Calculated properties

Cd2HgMg6 (space group #189); r²SCAN; (ρλ)_max (worst transport axis) 17.4 ×10⁻¹⁶ Ω m²
CsH3Li2O3 (space group #11); r²SCAN; K_0 28 GPa